With LAK on r²SCAN geometries, we obtain for a Zn atom (bonded to 4 O; 3.08 Å from the defect) at interstitial H (charge +1; as a hydroxyl; nearest metals Zn at 2.6 Å, In at 2.6 Å, In at 2.7 Å, Zn at 2.9 Å and Zn at 3.1 Å) in InGaZnO4 in a low-density amorphous state at 5.24 g/cm³ (remark: such values missed their lab check; a learned potential made the glass) a ⁶⁷Zn NMR quadrupolar coupling parameter C_Q of 20.4 MHz.